DFT-r2SCAN predicts that orthorhombic MoKSe2 (Cmmm, orthorhombic) has a formation enthalpy of -0.8 eV atom⁻¹.
DFT-r2SCAN predicts that monoclinic Mn2K7O6I3 (Cm, monoclinic) has a formation enthalpy of -1.8 eV atom⁻¹.
r²SCAN+rVV10 gives AgIn2S3Cl (R-3m) a formation enthalpy of -0.8 eV atom⁻¹.
DFT-r2SCAN predicts that orthorhombic BaSiO3 (Pnma, orthorhombic) has a formation enthalpy of -3.2 eV atom⁻¹. As measured, BaSiO3 (P212121) has a formation enthalpy of -1623.6 kJ/mol (298 K).
DFT-r2SCAN predicts that orthorhombic MnMg2PBr3 (Pmm2, orthorhombic) has a formation enthalpy of -1.3 eV atom⁻¹.
DFT-r2SCAN gives tetragonal AlPrCaO4 (I4mm, tetragonal) a formation enthalpy of -3.5 eV atom⁻¹.
DFT-r2SCAN predicts that LiMgTaO4 (Cmcm) has a formation enthalpy of -2.9 eV atom⁻¹.
r²SCAN+U gives LiFe3O2F6 (P-421m) a formation enthalpy of -2.4 eV atom⁻¹.
DFT-PBE predicts that hexagonal Nb (P6/mmm, hexagonal) has a formation enthalpy of 0.2 eV atom⁻¹.
DFT-r2SCAN predicts that rhombohedral Mo4K2O11 (R-3c, rhombohedral) has a formation enthalpy of -2.1 eV atom⁻¹.
DFT-PBE gives cubic Ti2BeO4 (F-43m, cubic) a formation enthalpy of -2.8 eV atom⁻¹.
r²SCAN+D4 gives orthorhombic SiH2Br2 (Cmc21, orthorhombic) a formation enthalpy of -0.5 eV atom⁻¹.
r²SCAN+rVV10 gives B2Se3Cl3 (P6/m) a formation enthalpy of -0.6 eV atom⁻¹.
r²SCAN+U predicts that rhombohedral Ni2O3 (R-3c, rhombohedral) has a formation enthalpy of -0.6 eV atom⁻¹. In the lab, Ni2O3 (phase not stated) shows a formation enthalpy of -489.5 kJ/mol.
r²SCANh predicts that monoclinic NbLiN2 (P21/m, monoclinic) has a formation enthalpy of -1.1 eV atom⁻¹.
DFT-r2SCAN predicts that tetragonal VKAs (P4/nmm, tetragonal) has a formation enthalpy of -0.5 eV atom⁻¹.
DFT-r2SCAN gives monoclinic Al4Cd2Nb3Zr5 (Pm, monoclinic) a formation enthalpy of -0.3 eV atom⁻¹.
DFT-r2SCAN gives InCr3Se2S4 (Imm2) a formation enthalpy of -0.9 eV atom⁻¹.
r²SCAN+rVV10 predicts that monoclinic Sn2PbRa2S5 (Pc, monoclinic) has a formation enthalpy of -1.2 eV atom⁻¹.
DFT-r2SCAN predicts that cubic WLaBaKO6 (F-43m, cubic) has a formation enthalpy of -2.9 eV atom⁻¹.
DFT-PBE gives tetragonal CrAgLiO4 (I-4, tetragonal) a formation enthalpy of -1.6 eV atom⁻¹.
DFT-r2SCAN gives hexagonal Be3CoB2 (P6/mmm, hexagonal) a formation enthalpy of 0.1 eV atom⁻¹.
r²SCAN+U gives Rb3Co3F14 (P-1) a formation enthalpy of -2.3 eV atom⁻¹.
DFT-PBE gives monoclinic IrPr2LiO6 (P21/c, monoclinic) a formation enthalpy of -2.3 eV atom⁻¹.
DFT-PBE predicts that orthorhombic TaTiP (Pnma, orthorhombic) has a formation enthalpy of -0.9 eV atom⁻¹.
DFT-r2SCAN predicts that rhombohedral TiNi2LiO6 (R3, rhombohedral) has a formation enthalpy of -1.8 eV atom⁻¹.
DFT-r2SCAN predicts that tetragonal BeIr3Gd2Si4 (P-4m2, tetragonal) has a formation enthalpy of -1.0 eV atom⁻¹.
r²SCAN+rVV10 predicts that tetragonal HfSiTe (P4/nmm, tetragonal) has a formation enthalpy of -0.8 eV atom⁻¹.
r²SCAN+rVV10 predicts that NiSb3 (Im-3) has a formation enthalpy of -0.1 eV atom⁻¹.
DFT-r2SCAN predicts that trigonal Nb6Li3O11 (P-3m1, trigonal) has a formation enthalpy of -2.5 eV atom⁻¹.
DFT-PBE predicts that tetragonal IrScLa (P4/nmm, tetragonal) has a formation enthalpy of -0.7 eV atom⁻¹.
DFT-r2SCAN predicts that hexagonal Pd6CeSb (P63/mmc, hexagonal) has a formation enthalpy of -0.6 eV atom⁻¹.